First-principles data

1. Cs2ZnS2 (Ibam, No. 72), neutral Cs vacancy, 30-atom simulation cell, with respect to the elemental phases: r2SCAN+D3(BJ)-ATM E_f 3.39 eV